{"formula": "In2Ga2PSb3", "sg": "No. 156", "case": "uniaxial strain ∥ [0001]: +1.6%", "xc": "GGA-PBEsol", "volume per atom [A^3/atom]": 30}
{"formula": "La3YO", "sg": "No. 221", "xc": "HSE", "volume per atom [A^3/atom]": 28}